Compound & Space group & Functional & Lowest zone-center optical phonon frequency (negative if imaginary) [cm-1] \\
\hline
TiNi$_2$Al$_5$ & P2/m & PBEsol & -38.70 \\
Rb2CdSnTe4 & I-42m & PET-OMAD-S (machine-learned potential) & 34.93 \\